- Ti6Co5Cu (Immm): MACE-MPA-0 (machine-learned potential) lowest optical phonon at the zone centre (negative if imaginary) 36.04 cm⁻¹
- potassium magnesium fluoride K₃Mg₂F₇ (I4/mmm): DD-RSH-CAM theoretical smallest direct gap 13.72 eV, median energy of the optical transitions 25.51 eV